Simulation summary

GGA-PBEsol gives AgNiTi4 (P4/mmm) (biaxially strained by +2% in the (110) plane) a density of states within about 0.2 eV of the Fermi level of 0.739 states/eV per atom, an energy relative to the unstrained cell of 6.069 meV/atom and a mean in-plane stress, positive in tension of 3.074 GPa.
WC predicts that Ru2NdAsP (I4mm) has a density of states within about 0.2 eV of the Fermi level of 3.146 states/eV per atom, a spin polarisation near the Fermi level of 86.84 % and a largest spin moment on one atom of 3.259 μB.
GGA-PBEsol predicts that Ga3PdRh2La2 (Amm2) has a density of states within about 0.2 eV of the Fermi level of 0.699 states/eV per atom.
r²SCAN gives ScCr2Ge2 (I4/mmm) (-1% biaxial strain in the (001) plane) a density of states within about 0.2 eV of the Fermi level of 0.392 states/eV per atom, a largest spin moment on one atom of 3.070 μB, an energy relative to the unstrained cell of 1.861 meV/atom and a mean in-plane stress, positive in tension of -1.807 GPa.
WC gives In3Te2 (R-3m) (at a pressure of 3 GPa) a density of states within about 0.2 eV of the Fermi level of 0.328 states/eV per atom.
r²SCAN gives Ir2Au3PtFe2 (Pmmm) (biaxially strained by -1.6% in the (010) plane) a density of states within about 0.2 eV of the Fermi level of 0.701 states/eV per atom, a spin polarisation near the Fermi level of -53.20 % and a largest spin moment on one atom of 3.421 μB.
MVS predicts that Al5PdFe4 (P4/mmm) has a density of states within about 0.2 eV of the Fermi level of 1.019 states/eV per atom, a spin polarisation near the Fermi level of -68.91 % and a largest spin moment on one atom of 2.315 μB.
GGA-PBEsol predicts that Ti3Sn (Pm-3m) has a density of states within about 0.2 eV of the Fermi level of 1.459 states/eV per atom, a mean Fermi velocity of 2.012 10⁵ m/s, a shear modulus (Hill average) of 37.07 GPa, a Young's modulus (Hill average) of 101.1 GPa, an elastic constant C11 of 133.1 GPa and an elastic constant C12 of 118.9 GPa.
HSE predicts that Mn2WNb (Fm-3m) has a density of states within about 0.2 eV of the Fermi level of 0.356 states/eV per atom and a mean Fermi velocity of 5.341 10⁵ m/s.
LDA predicts that Sn2SeTe (Pmn21) (in the Ge2SeTe lattice) has a density of states within about 0.2 eV of the Fermi level of 0.076 states/eV per atom.
r²SCAN gives SiGe3C (Imm2) a density of states within about 0.2 eV of the Fermi level of 0.030 states/eV per atom.
HISS gives Al2Mo (I4/mmm) (in the CoAl2 lattice) a density of states within about 0.2 eV of the Fermi level of 0.662 states/eV per atom and a mean Fermi velocity of 4.102 10⁵ m/s.
r²SCAN gives BiMg2I (P4/mmm) a density of states within about 0.2 eV of the Fermi level of 0.252 states/eV per atom, a mean Fermi velocity of 5.006 10⁵ m/s, an elastic constant C11 of 44.17 GPa, an elastic constant C12 of 44.54 GPa, an elastic constant C13 of 20.07 GPa and an elastic constant C33 of 82.19 GPa.
GGA-PBEsol gives Ni3Pt4Mo (I4/mmm) a density of states within about 0.2 eV of the Fermi level of 1.352 states/eV per atom.
AM05 gives Mg2LaSi2 (P4/mmm) a density of states within about 0.2 eV of the Fermi level of 0.339 states/eV per atom.
GAM gives V2Zr2SiGe (I4mm) a density of states within about 0.2 eV of the Fermi level of 0.549 states/eV per atom.